Simulation summary

At the r²SCAN level, Al₂Ir₂Ca₃ [Pbcm] shows a volume per atom of 22.5 Å^3/atom.
At the r²SCAN level, Sr3PtAu2 [Cmmm] shows a volume per atom of 26.5 Å^3/atom.
According to r2SCAN+rVV10, YSe₃ [C2] has a volume per atom of 27.3 Å^3/atom.
At the r2SCAN+U+rVV10 level, K2CaMnCl6 [R-3] shows a volume per atom of 26.6 Å^3/atom.
According to r²SCAN, Ga₉Cu₂Ca₃ [Immm] has a volume per atom of 18.1 Å^3/atom.
According to r²SCAN, Nb2AuAl3 [P63/mmc] has a volume per atom of 16.0 Å^3/atom.
At the r2SCAN+rVV10 level, Te₂Se [Cmcm] shows a volume per atom of 33.0 Å^3/atom.
According to r2SCAN+rVV10, MgPbK₂Cl₆ [P2₁/c] has a volume per atom of 27.1 Å^3/atom.